[r²SCAN] Mg7S2Se3Te2 [R3m] (remark: without LO-TO splitting): highest zone-center phonon frequency = 390 cm⁻¹